DFT results

Task: estimate the r2SCAN + SOC result for ZrGeTe (P4/nmm) (crystal structure from r2SCAN).
Answer: ρ₀λ product along a (constant mean free path approximation) 22.8 ×10⁻¹⁶ Ω m², ρ₀λ product along c (constant mean free path approximation) 174 ×10⁻¹⁶ Ω m² and resistivity times electron mean free path (same λ for all states, from the directional mean of the conductivity) 32.0 ×10⁻¹⁶ Ω m²

Task: estimate the HSE06 hybrid DFT result for 4H hexagonal silver (remark: not checked against measurements).
Answer: ρ₀λ product along a (constant mean free path approximation) 8.52 ×10⁻¹⁶ Ω m², ρ₀λ product along c (constant mean free path approximation) 8.89 ×10⁻¹⁶ Ω m² and orientation-averaged ρ₀λ figure of merit in the constant-mean-free-path approximation 8.64 ×10⁻¹⁶ Ω m²

Task: estimate the r2SCAN + SOC result for YRuSi (Pnma) (r2SCAN structure, axes b < a < c).
Answer: ρ₀λ product along a (constant mean free path approximation) 31.3 ×10⁻¹⁶ Ω m², resistivity–mean free path product for transport along b, constant-λ approximation 11.8 ×10⁻¹⁶ Ω m², ρ₀λ product along c (constant mean free path approximation) 17.3 ×10⁻¹⁶ Ω m² and resistivity times electron mean free path (same λ for all states, from the directional mean of the conductivity) 17.2 ×10⁻¹⁶ Ω m²

Q: What does r2SCAN + SOC give for the Ru-Sn compound Ru3Sn7 (Im-3m) (crystal structure from r2SCAN)?
A: The resistivity–mean free path product, constant-λ approximation is 27.9 ×10⁻¹⁶ Ω m².

Q: What does LAK give for 1T-hafnium ditelluride (P-3m1) (crystal structure from r2SCAN) (remark: without dispersion, so weakly bound layers or chains may lie too far apart; its Fermi surface is small, so slight doping could change this greatly; it has a gap, or nearly one, in some functional, so may be no metal; the lattice has imaginary phonons at 295 K in one or more functionals)?
A: The ρ₀λ product along a (constant mean free path approximation) is 390 ×10⁻¹⁶ Ω m², the ρ₀λ product along c (constant mean free path approximation) is 2070 ×10⁻¹⁶ Ω m² and the resistivity times electron mean free path (same λ for all states, from the directional mean of the conductivity) is 534 ×10⁻¹⁶ Ω m².

Q: What does r2SCAN meta-GGA give for cubic Laves phase CaPt2 (crystal structure from r2SCAN)?
A: The resistivity–mean free path product, constant-λ approximation is 11.1 ×10⁻¹⁶ Ω m².

Q: What does LAK give for Pd5AlI2 (I4/mmm) (r2SCAN structure) (remark: without dispersion, so weakly bound layers or chains may lie too far apart)?
A: The ρ₀λ product along a (constant mean free path approximation) is 30.4 ×10⁻¹⁶ Ω m², the ρ₀λ product along c (constant mean free path approximation) is 223 ×10⁻¹⁶ Ω m² and the resistivity times electron mean free path (same λ for all states, from the directional mean of the conductivity) is 42.7 ×10⁻¹⁶ Ω m².

Q: What does r2SCAN + SOC give for the Li-Pd-Sn compound LiPd2Sn (Fm-3m) (remark: not checked against measurements; the phonons aren't converged; the lattice has imaginary phonons at 295 K in one or more functionals)?
A: The resistivity–mean free path product, constant-λ approximation is 8.30 ×10⁻¹⁶ Ω m².

Q: What does HSE06 hybrid DFT give for the yttrium germanide YGe3 (Cmcm) (crystal structure from r2SCAN, cell edges c, a, b in order of increasing length)?
A: The ρ₀λ product along a (constant mean free path approximation) is 12.8 ×10⁻¹⁶ Ω m², the resistivity–mean free path product for transport along b, constant-λ approximation is 41.4 ×10⁻¹⁶ Ω m², the ρ₀λ product along c (constant mean free path approximation) is 12.2 ×10⁻¹⁶ Ω m² and the resistivity times electron mean free path (same λ for all states, from the directional mean of the conductivity) is 16.3 ×10⁻¹⁶ Ω m².

Task: estimate the GGA-PBEsol result for the yttrium sulfide Y5S7 (C2/m) (crystal structure from r²SCAN, cell edges b, c, a in order of increasing length).
Answer: resistivity times electron mean free path (same λ for all states, from the directional mean of the conductivity) 63.7 ×10⁻¹⁶ Ω m²

Q: What does GGA-PBEsol give for the Sc-Ni-Ga compound ScNi2Ga (Fm-3m) (remark: not checked against measurements)?
A: The resistivity–mean free path product, constant-λ approximation is 8.64 ×10⁻¹⁶ Ω m².

Task: estimate the r2SCAN meta-GGA result for the scandium platinum silicide ScPt2Si (Cmcm) (r²SCAN meta-GGA geometry, axes labelled b, c, a from longest to shortest).
Answer: ρ₀λ product along a (constant mean free path approximation) 13.2 ×10⁻¹⁶ Ω m², resistivity–mean free path product for transport along b, constant-λ approximation 33.8 ×10⁻¹⁶ Ω m², ρ₀λ product along c (constant mean free path approximation) 34.4 ×10⁻¹⁶ Ω m² and resistivity times electron mean free path (same λ for all states, from the directional mean of the conductivity) 22.3 ×10⁻¹⁶ Ω m²

Task: estimate the HSE06 hybrid DFT result for YAuSn (P63mc) (r2SCAN structure).
Answer: ρ₀λ product along a (constant mean free path approximation) 98.7 ×10⁻¹⁶ Ω m², ρ₀λ product along c (constant mean free path approximation) 205 ×10⁻¹⁶ Ω m² and resistivity times electron mean free path (same λ for all states, from the directional mean of the conductivity) 119 ×10⁻¹⁶ Ω m²

Task: estimate the LAK result for the Li-Pt compound LiPt (P-6m2) (crystal structure from r2SCAN).
Answer: ρ₀λ product along a (constant mean free path approximation) 7.17 ×10⁻¹⁶ Ω m², ρ₀λ product along c (constant mean free path approximation) 34.8 ×10⁻¹⁶ Ω m² and resistivity times electron mean free path (same λ for all states, from the directional mean of the conductivity) 9.76 ×10⁻¹⁶ Ω m²

Q: What does RPBE give for W (Im-3m) (remark: not checked against measurements)?
A: The resistivity–mean free path product, constant-λ approximation is 8.74 ×10⁻¹⁶ Ω m².

Task: estimate the LAK result for L21 Ni2CuSn (crystal structure from r2SCAN) (remark: the lattice has imaginary phonons at 295 K in one or more functionals).
Answer: resistivity–mean free path product, constant-λ approximation 7.12 ×10⁻¹⁶ Ω m²

Q: What does GGA-PBEsol give for Heusler Ni2TiGa (Fm-3m) (r2SCAN structure) (remark: the lattice has imaginary phonons at 295 K in one or more functionals)?
A: The resistivity–mean free path product, constant-λ approximation is 9.71 ×10⁻¹⁶ Ω m².

Task: estimate the r2SCAN + SOC result for the La-Rh-Cd compound La2Rh2Cd (P4/mbm) (crystal structure from r2SCAN).
Answer: ρ₀λ product along a (constant mean free path approximation) 28.8 ×10⁻¹⁶ Ω m², ρ₀λ product along c (constant mean free path approximation) 18.7 ×10⁻¹⁶ Ω m² and resistivity times electron mean free path (same λ for all states, from the directional mean of the conductivity) 24.4 ×10⁻¹⁶ Ω m²

Task: estimate the HSE06 hybrid DFT result for rock-salt yttrium phosphide (crystal structure from r2SCAN) (remark: its Fermi surface is small, so slight doping could change this greatly).
Answer: resistivity–mean free path product, constant-λ approximation 156 ×10⁻¹⁶ Ω m²

Q: What does r2SCAN + SOC give for the Ni-Zr-Al compound Ni2ZrAl (Fm-3m) (remark: not checked against measurements; the lattice has imaginary phonons at 295 K in one or more functionals)?
A: The resistivity–mean free path product, constant-λ approximation is 9.66 ×10⁻¹⁶ Ω m².

Task: estimate the r2SCAN meta-GGA result for the platinum silicide Pt2Si3 (P6_3/mmc) (crystal structure from r2SCAN).
Answer: ρ₀λ product along a (constant mean free path approximation) 11.6 ×10⁻¹⁶ Ω m², ρ₀λ product along c (constant mean free path approximation) 18.6 ×10⁻¹⁶ Ω m² and resistivity times electron mean free path (same λ for all states, from the directional mean of the conductivity) 13.3 ×10⁻¹⁶ Ω m²

Q: What does r2SCAN meta-GGA give for β-Ta2H (C222) (r2SCAN structure, axes a < b < c)?
A: The ρ₀λ product along a (constant mean free path approximation) is 7.93 ×10⁻¹⁶ Ω m², the resistivity–mean free path product for transport along b, constant-λ approximation is 9.72 ×10⁻¹⁶ Ω m², the ρ₀λ product along c (constant mean free path approximation) is 9.90 ×10⁻¹⁶ Ω m² and the resistivity times electron mean free path (same λ for all states, from the directional mean of the conductivity) is 9.09 ×10⁻¹⁶ Ω m².

Q: What does r2SCAN + SOC give for the yttrium zinc germanide YZnGe (P6_3/mmc) (crystal structure from r2SCAN)?
A: The ρ₀λ product along a (constant mean free path approximation) is 33.9 ×10⁻¹⁶ Ω m², the ρ₀λ product along c (constant mean free path approximation) is 57.2 ×10⁻¹⁶ Ω m² and the resistivity times electron mean free path (same λ for all states, from the directional mean of the conductivity) is 39.2 ×10⁻¹⁶ Ω m².

Q: What does LAK give for Sc2RuIn (P4/mmm) (remark: not checked against measurements)?
A: The ρ₀λ product along a (constant mean free path approximation) is 24.1 ×10⁻¹⁶ Ω m², the ρ₀λ product along c (constant mean free path approximation) is 12.9 ×10⁻¹⁶ Ω m² and the orientation-averaged ρ₀λ figure of merit in the constant-mean-free-path approximation is 18.7 ×10⁻¹⁶ Ω m².

Q: What does r2SCAN meta-GGA give for the calcium copper phosphide CaCu2P2 (I4/mmm) (crystal structure from r2SCAN)?
A: The ρ₀λ product along a (constant mean free path approximation) is 32.5 ×10⁻¹⁶ Ω m², the ρ₀λ product along c (constant mean free path approximation) is 25.6 ×10⁻¹⁶ Ω m² and the resistivity times electron mean free path (same λ for all states, from the directional mean of the conductivity) is 29.8 ×10⁻¹⁶ Ω m².

Q: What does r2SCAN + SOC give for monoclinic molybdenum ditelluride (r2SCAN-relaxed structure, b < a < c) (remark: without dispersion, so weakly bound layers or chains may lie too far apart; its Fermi surface is small, so slight doping could change this greatly)?
A: The resistivity times electron mean free path (same λ for all states, from the directional mean of the conductivity) is 170 ×10⁻¹⁶ Ω m².

Q: What does GGA-PBEsol give for the Pt-Ga compound Pt3Ga (I4/mcm) (crystal structure from r2SCAN) (remark: the lattice has imaginary phonons at 295 K in one or more functionals)?
A: The ρ₀λ product along a (constant mean free path approximation) is 12.3 ×10⁻¹⁶ Ω m², the ρ₀λ product along c (constant mean free path approximation) is 15.3 ×10⁻¹⁶ Ω m² and the resistivity times electron mean free path (same λ for all states, from the directional mean of the conductivity) is 13.2 ×10⁻¹⁶ Ω m².

Q: What does GGA-PBEsol give for the Ta-Pt compound TaPt3 (P2_1/m) (crystal structure from r²SCAN, cell edges a, b, c in order of increasing length)?
A: The resistivity times electron mean free path (same λ for all states, from the directional mean of the conductivity) is 27.5 ×10⁻¹⁶ Ω m².

Q: What does GGA-PBEsol give for the Mo-Pt compound MoPt2 (Immm) (remark: not checked against measurements; the lattice has imaginary phonons at 295 K in one or more functionals)?
A: The ρ₀λ product along a (constant mean free path approximation) is 4.98 ×10⁻¹⁶ Ω m², the resistivity–mean free path product for transport along b, constant-λ approximation is 10.6 ×10⁻¹⁶ Ω m², the ρ₀λ product along c (constant mean free path approximation) is 14.7 ×10⁻¹⁶ Ω m² and the orientation-averaged ρ₀λ figure of merit in the constant-mean-free-path approximation is 8.26 ×10⁻¹⁶ Ω m².

Q: What does r2SCAN meta-GGA give for LaPt2Ge2 (P4/nmm) (r2SCAN structure)?
A: The ρ₀λ product along a (constant mean free path approximation) is 10.1 ×10⁻¹⁶ Ω m², the ρ₀λ product along c (constant mean free path approximation) is 53.2 ×10⁻¹⁶ Ω m² and the resistivity times electron mean free path (same λ for all states, from the directional mean of the conductivity) is 13.8 ×10⁻¹⁶ Ω m².

Q: What does RPBE give for the Zr-Al compound Zr2Al (I4/mcm) (remark: not checked against measurements)?
A: The ρ₀λ product along a (constant mean free path approximation) is 15.1 ×10⁻¹⁶ Ω m², the ρ₀λ product along c (constant mean free path approximation) is 9.24 ×10⁻¹⁶ Ω m² and the orientation-averaged ρ₀λ figure of merit in the constant-mean-free-path approximation is 12.5 ×10⁻¹⁶ Ω m².

Task: estimate the HSE06 hybrid DFT result for the yttrium silver antimonide YAgSb2 (P4/nmm) (crystal structure from r2SCAN).
Answer: ρ₀λ product along a (constant mean free path approximation) 18.3 ×10⁻¹⁶ Ω m², ρ₀λ product along c (constant mean free path approximation) 90.3 ×10⁻¹⁶ Ω m² and resistivity times electron mean free path (same λ for all states, from the directional mean of the conductivity) 24.9 ×10⁻¹⁶ Ω m²